- Mo4SeTe7 [P3m1]: SevenNet-l3i5 (machine-learned potential) (remark: doubtful: it includes the strain energy of another functional's geometry) formation energy per atom -0.33 eV atom⁻¹
- Mo₃Al₅ [P4/mmm]: MACE-MPA-0 (machine-learned potential) formation energy per atom -0.15 eV atom⁻¹
- Cd₃Mn₂Te₅ [R3̄m]: MACE-MPA-0 (machine-learned potential) (remark: not the ground state) formation energy per atom -0.24 eV atom⁻¹
- Ti₂Ta [P3m1]: r2SCAN+rVV10 (remark: doubtful: this method may have relaxed the cell to another structure than the given one) formation energy per atom 0.08 eV atom⁻¹
- NbW6MoPt4 [Pm]: LAK (remark: doubtful: it includes the strain energy of another functional's geometry) formation energy per atom 0.02 eV atom⁻¹
- Cr₄OS₃Cl₄ [Pmm2]: r²SCAN (remark: doubtful: it includes the strain energy of another functional's geometry) formation energy per atom -1.32 eV atom⁻¹
- Mg₂CuZnS₄ [P4mm]: r²SCAN formation energy per atom -1.01 eV atom⁻¹
- Mn₂NCl [P3m1]: AM05 formation energy per atom -0.48 eV atom⁻¹
- Zn4Te2SSe [C2], C2 order: AM05 formation energy per atom -0.52 eV atom⁻¹
- In₃Al₄As₃Sb₄ [R3m]: r2SCAN+SOC (remark: doubtful: it includes the strain energy of another functional's geometry) formation energy per atom -0.32 eV atom⁻¹
- NaLiNb₂O₆ [R3]: WC formation energy per atom -2.72 eV atom⁻¹
- SrAl₂HfO₆ [I4̄2m]: GGA-PBEsol formation energy per atom -3.07 eV atom⁻¹